First-principles data

Task: estimate the BEEF-vdW result for B substituting for C (site 2 of 3) in Nb8C3N5 in Amm2 (1 in 6).
Answer: density of states within about 0.4 eV of the Fermi level 0.494 states/eV per atom

Q: What does r2SCAN meta-GGA give for lithium replacing platinum (Li_Pt) in L11 PtCu (1 in 16)?
A: The density of states within about 0.4 eV of the Fermi level is 0.470 states/eV per atom.

Task: estimate the LDA+SOC result for Cl substituting for Se (site 5 of 5) in Hf3TiSe5Te3 in P3m1 (20% Cl).
Answer: density of states within about 0.4 eV of the Fermi level 0.450 states/eV per atom

Task: estimate the GFN1-xTB (tight binding) result for a neutral Nb interstitial in SnZrNb2S8 in P2/m (24-atom cell) (remark: doubtful: it relaxed to a cell whose proportions differ from the given one's by over 8%).
Answer: density of states within about 0.4 eV of the Fermi level 0.891 states/eV per atom

Task: estimate the DFT (PBEsol) result for a neutral oxygen interstitial (O_i) in HfMoPt4Si6 in Pm (24-atom cell).
Answer: density of states within about 0.4 eV of the Fermi level 0.236 states/eV per atom

Task: estimate the r²SCAN+rVV10 result for a neutral niobium-on-rhodium antisite (Nb_Rh) in Nb6FeRh in Pm-3 (32-atom cell).
Answer: density of states within about 0.4 eV of the Fermi level 0.798 states/eV per atom

Q: What does HSE06+D3(BJ) give for Hf2ZrV2Se10 in C2/m?
A: The density of states within about 0.4 eV of the Fermi level is 0.228 states/eV per atom, the spin polarisation near the Fermi level is 38.89 % and the largest spin moment on one atom is 1.675 μB.

Task: estimate the DFT-LDA result for a neutral titanium vacancy (V_Ti) (site 3 of 4) in Ti6NbBi in Amm2 (32-atom cell).
Answer: density of states within about 0.4 eV of the Fermi level 1.352 states/eV per atom

Task: estimate the optB88-vdW result for a neutral Zn vacancy (site 5 of 6) in ScNi2Zn10 in P-1 (26-atom cell).
Answer: density of states within about 0.4 eV of the Fermi level 0.442 states/eV per atom

Task: estimate the HSE06 hybrid DFT result for Ti2Ir3Rh3 in P-6m2.
Answer: density of states within about 0.4 eV of the Fermi level 0.558 states/eV per atom

Task: estimate the r²SCAN+rVV10 result for scandium replacing titanium (Sc_Ti) (10-fold site) in Ti3Cu4 in I4/mmm (1 in 15).
Answer: density of states within about 0.4 eV of the Fermi level 0.491 states/eV per atom, spin polarisation near the Fermi level 5.29 %, net spin moment of the cell 1.603 μB and largest spin moment on one atom 0.344 μB

Q: What does HSE06 hybrid DFT give for CaLa9Y2 in P4/mmm?
A: The density of states within about 0.4 eV of the Fermi level is 1.242 states/eV per atom.